{"formula": "AlScInN3", "sg": "P2/m", "xc": "HSE", "calculated band gap Eg [eV]": 2.5}
{"formula": "Ti3Al", "sg": "No. 139", "xc": "LDA", "calculated band gap Eg [eV]": 0.0, "experiment": "Ti3Al (P63/mmc): band gap = 0 eV (metallic, no gap)"}
{"formula": "CaAgGa2Ge", "sg": "No. 107", "xc": "AM05", "calculated band gap Eg [eV]": 0.0}
{"formula": "ScAl4As5", "sg": "I-4", "xc": "r2SCAN+SOC", "calculated band gap Eg [eV]": 1.9}
{"formula": "CdI2-type SiS2", "case": "at 1.5 gigapascals", "xc": "HSE06+D3(BJ)", "calculated band gap Eg [eV]": 2.2}
{"formula": "AuSn", "sg": "No. 191", "case": "lattice fixed to that of CuSn", "xc": "GGA-PBEsol", "calculated band gap Eg [eV]": 0.0, "experiment": "unstrained AuSn (B8_1, P63/mmc): band gap = 0 eV (a metal, no gap)"}
{"formula": "GaAl3P3Sb", "sg": "No. 25", "case": "lattice fixed to that of GaAl3P3As", "xc": "OFR2", "calculated band gap Eg [eV]": 0.7}
{"formula": "ZrTi2Pt3GeSi2", "sg": "No. 8", "xc": "LDA", "calculated band gap Eg [eV]": 1.0}
{"formula": "Ti2CoPb", "sg": "No. 216", "xc": "PBEsol+DMFT", "calculated band gap Eg [eV]": 0.0}
{"formula": "TlCu2InCl6", "sg": "No. 148", "case": "at 4 gigapascals", "xc": "GW (G₀W₀@HSE06)", "calculated band gap Eg [eV]": 3.9}
{"formula": "LiInSe2", "sg": "No. 115", "xc": "r2SCAN50", "calculated band gap Eg [eV]": 4.8, "experiment": "LiInSe2 (Pna21): band gap = 2.85 eV"}
{"formula": "InAt3", "sg": "No. 12", "xc": "B1WC", "calculated band gap Eg [eV]": 1.6}